orthorhombic MnGa2F6 in Pnma, no. 62 was studied in r²SCAN+U, where its calculated band gap equals 4.33 eV. Within HSE06, tetragonal MgHgCd2Se4 in I-42m, no. 121 is found to have a calculated band gap of 1.61 eV. Within HSEsol, tetragonal Hg2GeSiAs4 in I-4, no. 82 is found to have a calculated band gap of 0.16 eV. Fe2GaSi in P4/mmm was studied in r2SCAN, where its calculated band gap equals 0.00 eV. Within G0W0 with spin-orbit coupling, triclinic Ca2MoO5 in P1, no. 1 is found to have a calculated band gap of 4.65 eV. Experimentally, Ga2SnGeSe6 (orthorhombic) has a band gap of 1.98 eV. Within DD-RSH-CAM with spin-orbit coupling, orthorhombic Ga2SnGeSe6 in Fdd2, no. 43 is found to have a calculated band gap of 1.63 eV. ReAlGe in P4/nmm was studied in evGW0, where its calculated band gap equals 0.47 eV. ZrTaSb in I4/mmm was studied in HSE06 with spin-orbit coupling, where its calculated band gap equals 0.00 eV. Within r²SCAN+rVV10, orthorhombic BaCaSi in Pnma, no. 62 is found to have a calculated band gap of 0.40 eV. Within HSE06, rhombohedral MgZr(BO3)2 in R-3, no. 148 is found to have a calculated band gap of 6.07 eV. tapiolite iron(II) tantalate was studied in HSE06, where its calculated band gap equals 2.49 eV. K2NaAlO3 in C2/m was studied in HSE06, where its calculated band gap equals 4.53 eV.